Compound  Symmetry  System  Theory  Theoretical energy gap [eV]
CuGeF6  P-1, No. 2  (001) in-plane biaxial strain of -1%  sX-LDA  7.64